{"formula": "CaN₂O₂Sc₂Sr", "sg": "#6", "xc": "DFT (r2SCAN)", "mean bond length between the N site and its 2 nearest neighbours [Å]": 2.087}